Relaxed structures from a DFT study of an O vacancy near the interface of orthorhombic HfO2(100) on amorphous Al2O3

They can include metastable forms and reference structures, such as a clean host or a free molecule. Learned potentials proposed many of the starting structures, and made any amorphous part.

A periodic cell (Al54Hf50O180), relaxed in HSE06:
284
Lattice="11.2608 0 0 0.0512 11.2991 0 0 0 24.4026" pbc="T T T"
O 7.102 3.953 0.015
O 6.19 1.598 0.076
O 1.386 3.411 0.134
O 3.631 8.152 0.131
O 7.502 8.677 0.129
O 4.503 10.741 0.093
O 4.692 4.479 0.226
O 8.598 6.102 0.151
O 10.073 10.049 0.382
O 8.988 2.194 0.504
O 11.106 6.456 0.511
O 1.834 10.969 0.53
Hf 6.413 11.074 0.939
Hf 1.907 1.675 1.11
Hf 8.838 4.242 1.123
Hf 4.152 6.367 1.063
Hf 11.075 8.316 1.216
Hf 5.529 3.032 1.45
Hf 1.077 5.066 1.412
Hf 9.856 0.626 1.546
Hf 7.542 7.197 1.504
Hf 3.257 9.706 1.468
O 3.771 1.809 1.809
O 8.157 10.912 1.969
O 10.608 4.042 2.071
O 1.55 8.569 2.075
O 5.916 6.166 2.225
O 9.437 7.907 2.406
O 0.444 1.154 2.477
O 7.301 3.41 2.536
O 2.809 5.633 2.516
O 5.099 10.185 2.459
O 6.053 1.212 2.675
O 3.866 7.97 2.722
O 1.639 3.388 2.752
O 8.35 5.647 2.775
O 10.555 10.242 2.845
O 0.405 6.373 3.106
O 7.101 8.513 3.115
O 2.669 10.883 3.139
O 9.385 1.762 3.218
O 4.887 3.933 3.215
Hf 4.346 0.636 3.707
Hf 8.79 9.627 3.689
Hf 11.118 2.885 3.758
Hf 6.586 5.107 3.842
Hf 2.124 7.402 3.772
Hf 7.542 1.829 4.063
Hf 3.073 4.068 4.102
Hf 9.859 6.338 4.067
Hf 5.325 8.615 4.082
Hf 0.82 10.851 4.095
O 3.176 2.008 4.622
O 7.702 11.064 4.628
O 9.976 4.31 4.662
O 5.442 6.576 4.697
O 0.954 8.816 4.652
O 0.159 1.289 5.108
O 2.414 5.812 5.109
O 9.189 8.079 5.071
O 4.683 10.361 5.104
O 6.917 3.528 5.162
O 5.785 1.294 5.343
O 1.31 3.537 5.374
O 8.068 5.807 5.356
O 3.55 8.09 5.353
O 10.331 10.333 5.407
O 8.798 2.022 5.822
O 4.321 4.28 5.838
O 11.076 6.549 5.809
O 6.591 8.826 5.81
O 2.08 11.05 5.835
Hf 1.94 1.782 6.381
Hf 8.706 4.065 6.39
Hf 4.208 6.337 6.385
Hf 10.957 8.597 6.377
Hf 6.48 10.859 6.371
Hf 9.934 0.608 6.71
Hf 5.468 2.854 6.732
Hf 0.955 5.117 6.71
Hf 7.727 7.385 6.703
Hf 3.247 9.652 6.726
O 6.05 6.224 7.248
O 3.761 1.696 7.292
O 10.528 3.957 7.295
O 1.521 8.544 7.287
O 8.273 10.777 7.308
O 0.457 1.111 7.708
O 7.236 3.398 7.738
O 2.723 5.646 7.684
O 9.492 7.92 7.742
O 5.039 10.163 7.777
O 6.116 1.137 8.016
O 1.606 3.367 8.019
O 8.415 5.636 7.963
O 3.888 7.911 7.959
O 10.604 10.154 7.996
O 0.38 6.25 8.441
O 9.367 1.747 8.479
O 4.89 3.95 8.48
O 7.151 8.47 8.454
O 2.689 10.746 8.489
Hf 4.367 0.561 9.028
Hf 11.065 2.838 9.019
Hf 6.601 5.118 8.988
Hf 2.108 7.347 8.968
Hf 8.817 9.671 9.052
Hf 9.837 6.356 9.335
Hf 0.822 10.755 9.28
Hf 7.572 1.817 9.413
Hf 3.089 3.965 9.35
Hf 5.361 8.53 9.381
O 5.344 6.488 9.809
O 3.168 1.931 9.918
O 0.907 8.748 9.899
O 10.04 4.331 10.001
O 7.673 11.096 9.979
O 2.426 5.699 10.203
O 0.183 1.182 10.262
O 6.994 3.564 10.324
O 9.237 8.082 10.389
O 8.022 5.843 10.521
O 4.706 10.29 10.484
O 3.485 8.018 10.591
O 10.239 10.388 10.598
O 5.703 1.317 10.706
O 1.293 3.444 10.685
O 6.706 8.842 11.015
O 8.836 2.008 11.164
O 4.33 4.199 11.212
O 11.048 6.583 11.159
O 2.063 10.864 11.153
Hf 1.834 1.538 11.493
Hf 8.576 4.126 11.638
Hf 4.06 6.241 11.576
Hf 10.975 8.708 11.615
Hf 6.464 10.803 11.7
Hf 0.759 5.017 11.843
Hf 7.808 7.367 11.939
Hf 3.337 9.483 12.059
Hf 9.934 0.594 12.179
Hf 5.291 2.701 12.218
O 5.859 6.759 12.323
O 3.375 1.928 12.711
O 10.396 4.101 12.656
O 2.328 5.83 12.695
O 1.449 8.47 12.748
O 8.36 10.615 12.735
O 0.358 1.631 12.897
O 7.069 3.359 12.941
O 8.271 5.67 13.078
O 9.597 8.037 13.088
O 5.144 9.752 13.148
O 11.05 10.301 13.055
O 6.09 0.884 13.223
O 3.759 7.645 13.279
Al 5.532 7.766 13.844
O 7.307 8.168 13.845
O 2.8 10.411 13.828
O 9.373 1.971 13.919
Al 10.907 2.965 13.954
O 1.356 3.79 13.966
Al 2.097 7.103 13.979
O 4.405 3.693 14.114
Al 8.595 9.431 14.105
Al 2.871 2.8 14.172
Al 1.145 9.847 14.157
Al 7.867 2.746 14.368
O 0.321 6.341 14.432
Al 7.609 5.801 14.712
Al 10.133 7.306 14.688
O 5.842 6.069 14.785
Al 6.441 0.294 14.855
Al 4.14 9.998 14.934
Al 4.448 5.073 15.156
O 1.65 8.369 15.231
O 2.766 5.751 15.296
O 10.051 8.997 15.322
O 7.739 10.414 15.343
O 7.981 4.184 15.401
Al 0.976 4.945 15.381
O 4.981 8.465 15.402
O 6.997 1.791 15.508
O 2.425 1.92 15.507
O 10.723 3.925 15.595
O 0.739 10.899 15.599
O 8.866 6.616 15.716
O 5.063 11.284 15.775
Al 1.758 0.743 16.5
O 3.137 10.059 16.49
Al 9.263 4.087 16.635
Al 10.916 9.931 16.569
O 4.464 4.831 16.924
Al 2.228 8.644 16.868
Al 5.232 7.84 17.025
Al 8.127 10.017 17.098
Al 7.329 1.954 17.203
O 9.059 2.399 17.242
O 1.232 5.252 17.2
O 6.467 6.58 17.429
O 9.762 10.9 17.434
Al 2.978 5.654 17.452
O 3.413 7.404 17.461
Al 4.374 10.997 17.463
O 0.552 1.333 17.709
Al 8.469 7.055 17.684
O 0.737 9.128 17.747
O 7.286 0.272 17.785
O 5.301 9.38 17.844
O 2.885 0.714 17.898
O 6.443 3.198 17.924
Al 5.989 4.859 17.873
O 8.789 5.167 17.965
Al 10.127 1.248 18.067
O 10.328 7.109 18.322
Al 0.297 5.862 18.578
O 5.043 0.143 19.083
Al 1.686 1.11 19.163
O 3.162 5.395 19.282
O 1.379 7.056 19.316
Al 0.097 8.339 19.28
Al 6.946 0.084 19.501
O 5.877 4.98 19.636
Al 5.002 9.334 19.566
O 10.159 2.066 19.696
O 1.676 2.875 19.706
O 10.816 4.723 19.688
O 7.941 6.884 19.702
O 4.976 7.544 19.837
O 3.219 9.196 19.808
Al 9.002 5.177 19.883
Al 3.116 7.268 19.918
O 0.58 11.137 19.981
O 9.856 8.901 20.147
O 8.707 0.159 20.159
Al 3.061 3.9 20.204
O 6.769 1.645 20.327
O 4.449 2.846 20.259
O 8.128 3.707 20.285
Al 6.287 6.509 20.31
Al 4.468 1.096 20.444
Al 0.066 3.186 20.351
Al 6.275 3.4 20.397
O 6.469 9.941 20.364
O 2.775 0.591 20.541
Al 8.574 1.974 20.616
Al 2.07 10.229 20.744
Al 10.236 10.591 20.659
O 0.899 8.86 20.954
Al 8.892 7.712 21.111
O 9.311 6.009 21.509
O 3.073 7.152 21.818
O 2.522 4.296 21.903
O 5.029 0.311 21.961
O 6.396 6.27 22.046
O 0.207 2.759 22.067
O 7.754 8.705 22.059
Al 6.353 10.26 22.105
O 6.19 3.539 22.226
O 8.7 2.081 22.388
O 0.493 6.348 22.407
Al 0.287 8.11 22.403
O 2.799 10.077 22.412
O 10.332 10.522 22.407
O 5.307 8.879 22.56
Al 2.138 5.883 22.652
Al 3.613 8.549 22.825
Al 1.782 2.975 22.869
O 9.852 7.964 22.914
Al 3.662 0.163 23.094
Al 6.593 7.763 23.109
Al 7.226 2.504 23.324
Al 10.028 6.003 23.265
O 2.739 1.616 23.384
Al 10.149 2.48 23.401
Al 6.035 4.984 23.371
Al 8.842 9.557 23.41
O 7.438 10.851 23.402
O 10.011 4.232 23.751
O 0.853 8.908 23.831
Al 0.298 10.655 23.809
O 11.133 1.115 24.207
O 5.907 6.664 24.311
O 2.439 5.827 24.364

A periodic cell (Al108Hf100O361, charge +2), relaxed in HSE06:
569
Lattice="11.312 11.2991 0 -11.2096 11.2991 0 0 0 24.4026" pbc="T T T"
O -4.114 15.254 0.046
O 7.149 15.262 0.033
O -7.651 8.148 0.107
O 3.622 8.145 0.095
O -3.774 8.668 0.1
O 7.501 8.653 0.093
O -6.765 10.724 0.081
O 4.509 10.712 0.06
O -5.027 12.884 0.099
O 6.233 12.893 0.088
O 1.393 3.405 0.152
O -2.656 6.102 0.162
O 1.463 14.693 0.169
O -6.531 15.765 0.23
O 4.732 15.772 0.23
O -2.606 17.391 0.177
O -1.21 10.049 0.356
O 10.053 10.043 0.376
O -0.149 6.47 0.493
O -9.436 10.963 0.514
O 1.842 10.961 0.496
O -2.272 13.475 0.49
O 8.999 13.487 0.473
O -0.11 17.768 0.521
Hf -4.867 11.063 0.948
Hf 4.144 6.36 1.045
Hf 6.394 11.078 0.956
Hf -2.428 4.246 1.136
Hf -9.306 12.961 1.12
Hf 1.957 12.951 1.13
Hf 4.187 17.667 1.053
Hf -0.2 8.33 1.204
Hf -2.384 15.534 1.156
Hf -0.147 19.631 1.231
Hf 1.073 5.066 1.401
Hf 1.124 16.36 1.418
Hf -3.732 7.196 1.497
Hf -8.012 9.695 1.46
Hf 3.251 9.693 1.453
Hf 9.89 11.925 1.544
Hf -5.692 14.324 1.462
Hf 5.57 14.333 1.46
Hf -3.674 18.499 1.504
Hf -1.371 11.917 1.554
O -7.443 13.101 1.816
O 3.823 13.096 1.811
O -3.114 10.895 1.96
O 8.147 10.904 1.958
O -0.655 4.04 2.069
O 1.542 8.565 2.056
O -0.604 15.33 2.078
O 1.596 19.867 2.075
O -5.352 6.159 2.22
O 5.91 6.169 2.218
O -1.829 7.907 2.394
O 5.085 10.187 2.445
O -1.783 19.204 2.409
O 0.43 1.15 2.474
O 2.801 5.632 2.498
O -6.173 10.179 2.453
O 0.487 12.443 2.484
O 7.346 14.708 2.546
O 2.852 16.929 2.514
O -3.917 14.703 2.553
O -7.402 7.965 2.716
O 3.858 7.971 2.712
O -5.163 12.501 2.686
O 6.101 12.505 2.681
O 1.632 3.388 2.757
O -2.919 5.651 2.776
O -0.712 10.235 2.833
O 1.684 14.683 2.767
O -2.871 16.947 2.785
O -0.662 21.535 2.836
O 0.399 6.367 3.102
O -4.167 8.509 3.109
O 7.091 8.52 3.11
O -8.602 10.885 3.128
O 2.658 10.885 3.12
O 0.449 17.667 3.114
O -1.835 13.057 3.215
O 9.424 13.062 3.208
O -6.331 15.235 3.22
O 4.931 15.227 3.224
Hf -2.477 9.617 3.687
Hf 8.785 9.622 3.694
Hf -6.873 11.928 3.711
Hf 4.388 11.931 3.71
Hf -0.147 2.882 3.759
Hf -4.682 5.107 3.844
Hf 2.117 7.397 3.764
Hf -0.096 14.179 3.767
Hf -4.634 16.406 3.846
Hf 2.17 18.695 3.774
Hf 3.064 4.065 4.103
Hf -1.405 6.333 4.067
Hf -5.942 8.607 4.083
Hf 5.318 8.608 4.084
Hf -10.446 10.847 4.094
Hf 0.815 10.846 4.096
Hf -3.677 13.126 4.074
Hf 7.585 13.131 4.072
Hf 3.116 15.364 4.109
Hf -1.357 17.633 4.076
O 0.954 8.81 4.647
O -3.559 11.058 4.627
O 7.701 11.064 4.627
O -8.037 13.306 4.624
O 3.22 13.302 4.624
O -1.292 4.307 4.663
O -5.827 6.57 4.701
O 5.434 6.575 4.699
O -1.243 15.606 4.667
O 1.002 20.111 4.652
O 0.154 1.285 5.106
O 2.41 5.812 5.108
O -2.072 8.074 5.069
O -6.58 10.353 5.101
O 4.681 10.356 5.1
O 0.207 12.582 5.114
O 2.459 17.11 5.118
O -2.027 19.376 5.074
O -4.301 14.828 5.173
O 6.962 14.83 5.177
O -5.428 12.588 5.346
O 5.831 12.593 5.342
O 1.304 3.535 5.379
O -3.196 5.805 5.361
O -7.714 8.084 5.358
O 3.546 8.087 5.36
O -0.926 10.326 5.406
O 10.329 10.329 5.405
O 1.354 14.833 5.381
O -3.149 17.105 5.366
O -0.186 6.545 5.813
O -4.672 8.817 5.808
O 6.586 8.82 5.813
O -9.182 11.046 5.833
O 2.081 11.043 5.835
O -2.415 13.318 5.827
O 8.847 13.322 5.825
O -6.896 15.578 5.844
O 4.364 15.575 5.848
O -0.14 17.845 5.817
Hf -2.556 4.066 6.396
Hf 4.203 6.332 6.388
Hf -0.302 8.591 6.376
Hf -4.779 10.85 6.369
Hf 6.48 10.856 6.369
Hf -9.271 13.077 6.381
Hf 1.988 13.077 6.384
Hf -2.508 15.362 6.396
Hf 4.255 17.631 6.391
Hf -0.254 19.892 6.378
Hf 0.955 5.115 6.715
Hf -3.535 7.381 6.707
Hf -8.019 9.647 6.729
Hf 3.244 9.648 6.733
Hf -1.277 11.901 6.711
Hf 9.983 11.904 6.709
Hf -5.746 14.15 6.733
Hf 5.521 14.153 6.735
Hf 1.002 16.413 6.716
Hf -3.489 18.682 6.712
O -0.734 3.96 7.299
O -5.216 6.222 7.259
O 6.04 6.226 7.26
O 1.52 8.541 7.298
O -2.981 10.759 7.302
O 8.276 10.763 7.304
O -7.45 12.99 7.292
O 3.815 12.988 7.29
O -0.685 15.255 7.297
O 1.568 19.839 7.294
O 0.455 1.109 7.71
O 2.723 5.642 7.699
O -1.766 7.916 7.746
O 0.51 12.402 7.717
O 2.774 16.936 7.702
O -1.721 19.219 7.748
O -6.225 10.156 7.776
O 5.038 10.161 7.784
O -3.976 14.693 7.751
O 7.293 14.696 7.764
O 1.606 3.365 8.022
O -2.85 5.639 7.973
O -7.381 7.908 7.977
O 3.884 7.911 7.983
O -0.649 10.146 8.004
O -5.09 12.428 8.005
O 6.179 12.43 7.999
O 1.654 14.661 8.017
O -2.806 16.938 7.975
O -0.6 21.449 7.999
O 0.385 6.252 8.454
O -4.108 8.465 8.459
O 7.147 8.468 8.473
O -8.574 10.744 8.495
O 2.692 10.742 8.506
O -1.84 13.035 8.479
O 9.418 13.038 8.48
O 4.942 15.248 8.485
O -6.323 15.251 8.486
O 0.429 17.549 8.451
Hf -0.198 2.832 9.016
Hf -4.668 5.123 8.998
Hf 2.111 7.347 8.985
Hf -2.44 9.654 9.049
Hf 8.827 9.659 9.045
Hf -6.839 11.855 9.019
Hf 4.423 11.867 9.014
Hf -0.147 14.133 9.018
Hf -4.617 16.416 8.995
Hf 2.155 18.647 8.984
Hf 3.083 3.978 9.347
Hf -1.42 6.349 9.341
Hf -10.438 10.745 9.284
Hf 0.823 10.747 9.285
Hf 3.13 15.289 9.341
Hf -1.374 17.646 9.344
Hf -5.903 8.527 9.388
Hf 5.356 8.531 9.395
Hf -3.643 13.119 9.402
Hf 7.618 13.128 9.409
O -5.921 6.491 9.827
O 5.342 6.493 9.833
O 0.935 8.747 9.927
O -8.025 13.24 9.916
O 3.229 13.242 9.91
O 0.959 20.043 9.912
O -1.238 4.321 9.991
O -3.576 11.093 9.959
O 7.683 11.092 9.974
O -1.197 15.619 9.979
O 2.43 5.709 10.23
O 2.465 17.01 10.224
O 0.184 1.175 10.27
O 0.239 12.471 10.28
O -4.247 14.854 10.339
O -2.004 8.074 10.407
O 7.004 14.86 10.369
O -1.982 19.376 10.398
O -3.237 5.837 10.531
O -6.547 10.287 10.488
O 4.719 10.301 10.512
O -3.196 17.132 10.542
O -7.768 8.027 10.64
O -0.987 10.363 10.605
O 10.243 10.374 10.611
O 5.761 12.627 10.649
O 1.296 3.45 10.682
O 3.502 8.04 10.65
O -5.502 12.609 10.679
O 1.34 14.747 10.673
O -4.546 8.831 11.011
O 6.687 8.829 11.058
O -0.191 6.576 11.187
O -9.185 10.861 11.171
O 2.094 10.864 11.213
O -2.381 13.305 11.154
O 8.883 13.305 11.169
O -6.9 15.508 11.233
O 4.359 15.532 11.2
O -0.179 17.873 11.179
Hf -9.353 12.839 11.472
Hf 1.922 12.847 11.482
Hf -2.658 4.131 11.637
Hf 4.072 6.254 11.598
Hf -0.249 8.696 11.636
Hf -2.637 15.415 11.632
Hf 4.114 17.558 11.607
Hf -0.232 19.99 11.629
Hf -4.779 10.794 11.669
Hf 6.483 10.815 11.663
Hf 0.81 5.02 11.868
Hf -3.437 7.366 11.95
Hf 0.832 16.314 11.856
Hf -3.395 18.65 11.954
Hf -7.913 9.501 12.102
Hf 3.394 9.517 12.122
Hf -1.246 11.886 12.128
Hf 5.391 14.05 12.138
Hf 10.01 11.888 12.168
Hf -5.913 13.997 12.181
O -5.395 6.769 12.349
O 5.874 6.706 12.37
O -0.83 15.367 12.612
O -0.843 4.095 12.655
O 2.349 5.904 12.727
O -2.869 10.608 12.653
O -7.823 13.196 12.717
O 3.449 13.281 12.707
O 2.376 17.21 12.699
O 1.482 8.509 12.827
O 8.344 10.643 12.757
O 1.509 19.779 12.766
O 0.393 1.614 12.891
O 0.446 12.9 12.893
O -4.155 14.683 12.952
O 7.144 14.689 12.956
O -2.954 5.671 13.095
O -1.623 8.035 13.109
O -0.216 10.299 13.107
O 6.119 12.262 13.121
O -2.894 16.963 13.125
O -1.622 19.337 13.093
O -0.185 21.582 13.087
O -6.101 9.777 13.179
O 5.201 9.829 13.249
O -5.099 12.203 13.172
O -7.478 7.674 13.411
O 3.813 7.689 13.357
O -3.908 8.217 13.816
O 1.38 15.186 13.793
O -1.845 1.937 13.905
Al -0.309 2.943 13.934
O 1.385 3.838 13.89
Al 5.582 7.694 13.899
Al -5.666 7.758 13.88
O 7.316 8.149 13.853
O -8.464 10.382 13.892
O 2.864 10.406 13.94
O -1.831 13.214 13.875
Al -0.293 14.229 13.878
Al 2.132 7.146 14.042
Al -2.601 9.461 14.028
Al 2.119 18.425 14.015
Al 8.548 9.435 14.094
Al 2.908 14.235 14.095
O 4.441 15.099 14.097
Al 1.19 9.881 14.179
Al -8.365 14.063 14.167
O -6.823 14.937 14.151
Al 1.18 21.142 14.182
Al -3.347 13.957 14.316
Al 7.963 14.004 14.331
O 0.36 6.382 14.508
O 0.29 17.605 14.463
Al -3.604 5.688 14.735
Al -1.123 7.305 14.713
Al 6.364 11.629 14.716
Al -3.58 16.945 14.742
Al -1.158 18.573 14.697
O -5.348 6.05 14.807
O 5.876 5.992 14.834
Al -4.862 11.577 14.793
Al -7.115 9.894 14.986
Al 4.203 9.906 15.02
Al 4.452 5.021 15.17
O -3.494 10.491 15.222
Al 4.492 16.455 15.174
O 2.799 5.757 15.334
O 1.755 8.426 15.335
O 7.535 10.389 15.291
O 2.758 17.073 15.327
O 1.578 19.658 15.259
O -3.181 4.088 15.434
Al 1.007 4.929 15.372
O -1.196 8.995 15.371
O 7.044 13.052 15.435
O -3.12 15.351 15.415
Al 0.999 16.203 15.358
O -1.36 20.245 15.38
O 5.122 8.413 15.484
O -6.053 8.477 15.478
O -4.283 13.07 15.462
O -9.02 13.27 15.49
O 2.262 13.538 15.486
O -0.461 3.846 15.587
O -10.647 10.857 15.626
O 0.804 10.965 15.631
O -0.411 15.035 15.553
O -2.373 6.562 15.722
O 4.97 11.405 15.731
O -6.247 11.258 15.776
O -2.412 17.865 15.79
O -8.119 9.924 16.504
Al -9.664 12.081 16.497
Al 1.509 12.392 16.452
Al -0.241 9.912 16.568
Al -1.825 15.07 16.626
Al -0.468 21.205 16.577
Al -1.881 3.942 16.663
O 3.469 9.882 16.762
O 4.459 4.768 16.936
Al -3.07 10.217 16.909
O 4.436 16.19 16.928
Al 2.15 19.927 16.916
Al -5.194 8.105 16.978
Al 2.338 8.613 16.999
Al 7.677 10.27 17.023
Al 5.471 7.73 17.071
Al -3.938 13.199 17.147
Al 7.338 13.366 17.115
O 1.246 5.222 17.193
O 1.169 16.48 17.195
O -2.231 2.294 17.301
O -3.452 8.564 17.292
Al 4.179 11.363 17.34
O -2.195 13.468 17.283
Al 2.991 5.637 17.444
O -4.65 6.427 17.437
O 9.425 10.684 17.435
O -1.478 10.758 17.442
Al 2.911 16.955 17.428
O -4.565 17.661 17.421
O 3.583 7.359 17.514
Al -6.982 10.963 17.461
Al -2.727 6.853 17.636
O -3.974 11.516 17.707
O 2.753 12.237 17.738
Al -2.654 17.803 17.668
O 3.049 18.676 17.741
O 0.332 1.189 17.759
O 0.826 9.183 17.78
O 6.369 9.157 17.777
O 7.151 11.749 17.797
O -8.478 11.957 17.829
O 0.388 12.677 17.777
O 0.634 20.443 17.768
O -5.98 9.38 17.898
O -4.785 14.403 17.949
O 6.414 14.54 17.855
Al -5.282 16.025 17.915
Al 5.906 16.167 17.903
O -2.229 5.072 17.977
O -2.171 16.141 17.976
O -0.918 7.172 18.23
O -0.986 18.367 18.206
Al -1.249 12.36 18.34
Al 9.98 12.38 18.305
Al 0.279 5.88 18.522
Al 0.246 17.099 18.575
O 4.955 11.26 18.941
O -6.205 11.6 18.979
Al -9.615 12.395 19.144
Al 1.611 12.423 19.142
O 1.432 7.084 19.18
Al 0.118 8.346 19.248
O 3.198 5.393 19.275
O 3.105 16.633 19.262
Al 0.027 19.592 19.252
Al 5.183 9.397 19.379
Al -4.393 11.4 19.408
Al 7.155 11.46 19.522
O 1.206 18.288 19.461
O 5.151 7.585 19.631
Al -6.302 9.196 19.588
O -1.099 2.242 19.74
O 1.682 2.882 19.652
O -3.292 6.794 19.699
O 3.34 9.161 19.712
O 1.705 14.148 19.737
O -5.37 16.219 19.66
O 5.821 16.23 19.673
O -3.183 17.992 19.653
Al 3.062 18.528 19.719
O -0.365 4.837 19.78
Al 3.203 7.267 19.816
O -6.308 7.457 19.836
O -8.083 9.18 19.818
O -1.049 13.436 19.817
O -0.39 16.051 19.838
Al -2.212 5.175 19.931
O 0.526 11.101 19.92
O -2.398 11.501 19.866
O 8.948 11.558 19.883
O -10.732 11.172 19.995
O -1.407 8.862 20.139
Al -2.176 16.378 20.052
O -1.476 20.168 20.09
Al 3.065 3.896 20.194
O 4.485 14.051 20.218
Al 3.109 15.161 20.2
O -3.2 3.778 20.294
Al -4.981 6.448 20.316
Al 6.33 6.454 20.274
O -4.868 9.981 20.327
O 6.54 10.069 20.346
O 6.873 12.95 20.338
O -6.772 14.127 20.301
O -3.142 14.978 20.339
Al 0.127 3.27 20.385
O 2.782 11.823 20.393
Al 4.465 12.297 20.368
Al -6.816 12.376 20.426
O -4.412 12.883 20.369
Al 0.142 14.511 20.445
O -8.491 11.877 20.493
Al -4.966 14.645 20.477
Al 6.277 14.685 20.459
Al -1.038 10.552 20.632
Al -2.643 13.271 20.642
Al 8.666 13.416 20.628
Al -9.226 10.223 20.732
Al 2.117 10.165 20.655
Al 10.286 10.5 20.676
O 0.927 8.832 20.899
O 0.796 20.25 20.95
Al -2.374 7.681 21.133
Al -2.306 18.958 21.169
O -1.952 5.989 21.557
O -1.96 17.257 21.62
O 3.124 7.141 21.735
O 3.039 18.474 21.776
O 2.519 4.299 21.881
O -6.247 11.6 21.938
O 5.024 11.583 21.9
O 2.603 15.577 21.905
O -3.54 8.696 22.013
O 7.719 8.665 22.012
O -4.843 17.546 22.012
O 0.239 2.784 22.085
O -4.861 6.241 22.051
Al -4.97 10.274 22.084
Al 6.308 10.266 22.101
O 0.29 14.063 22.137
O 2.803 10.059 22.341
O -5.011 14.791 22.28
O 6.229 14.799 22.264
O 0.508 6.372 22.384
Al 0.278 8.121 22.372
O -8.506 10.073 22.399
O -0.97 10.539 22.37
O 10.223 10.557 22.409
O -2.491 13.342 22.402
O 8.768 13.394 22.38
O 0.522 17.609 22.429
Al 0.357 19.365 22.402
O -5.99 8.864 22.515
O 5.299 8.86 22.505
Al 2.156 5.902 22.608
Al 2.188 17.176 22.627
Al -7.688 8.532 22.788
Al 3.613 8.535 22.783
Al 1.807 2.994 22.892
O -1.422 7.979 22.883
Al 1.871 14.285 22.908
O -1.362 19.272 22.861
Al 6.573 7.742 23.081
Al -4.697 7.76 23.087
Al -7.586 11.444 23.104
Al 3.689 11.435 23.088
Al -1.221 6.005 23.287
Al -1.173 17.282 23.326
Al -1.091 2.488 23.403
Al -2.458 9.555 23.393
Al 8.815 9.558 23.394
O -3.858 10.845 23.366
O 7.407 10.843 23.374
O -8.473 12.916 23.389
O 2.795 12.898 23.367
Al -3.934 13.775 23.397
Al -1.051 13.769 23.423
Al 7.318 13.792 23.382
Al -5.184 16.257 23.381
Al 6.075 16.27 23.386
O -1.237 4.233 23.769
O 0.836 8.928 23.795
Al 0.271 10.662 23.791
O -1.195 15.511 23.793
O 0.872 20.21 23.819
Al 0.316 21.951 23.801
O -0.143 1.112 24.206
O -0.093 12.405 24.228
O 2.439 5.823 24.327
O 5.899 6.643 24.286
O -5.369 6.665 24.305
O 2.48 17.114 24.35
